Calculated properties

Task: estimate the DFT (r2SCAN) result for B2PSb [R3m, No. 160].
Answer: bulk modulus 128 GPa

Q: What does PET-OMat-S (machine-learned potential) give for Al3Pt4ErSr2 [P-4m2, No. 115]?
A: The bulk modulus is 83 GPa.

Q: What does Stillinger-Weber (force field) give for Cd3Hg2S4Te [Imm2]?
A: The bulk modulus is 59 GPa.

Task: estimate the DFT (r2SCAN) result for Al2CdTe4 [P-42m, No. 111] (in the ZnAl2Te4 lattice).
Answer: bulk modulus 45 GPa